Computed values

At the r²SCAN on HSE06 geometries level, a complex of the N vacancy and a Mg-on-Si substitution in β-Si$_3$N$_4$ (space group P6$_3$/m) (charge 0, spin 1/2, on the N site with 3 Si at a mean 1.73 Å, about Cs symmetry, nucleus: N with 3 Si at 1.69 to 1.76 Å, 1.69 Å from the atom with the most spin, mean of 2 alike) (remark: this charge is never the stable one; in a test radical the isotropic part was over 25% off the all-electron value) shows an isotropic ¹⁴N hyperfine coupling a of 6.16 MHz and an axial ¹⁴N hyperfine coupling b (A∥ = a + 2b) of 1.60 MHz.

According to r²SCAN on HSE06 geometries, O on N's site next to interstitial F in wurtzite GaN (space group P63mc) (charge +1, spin 1/2, about C1 symmetry, nucleus: N with 3 Ga at 1.89 to 1.95 Å, with the most spin) (remark: this charge is never the stable one; in a test radical the isotropic part was over 25% off the all-electron value) has an isotropic ¹⁴N hyperfine coupling a of 58.5 MHz and an axial ¹⁴N hyperfine coupling b (A∥ = a + 2b) of 38.9 MHz.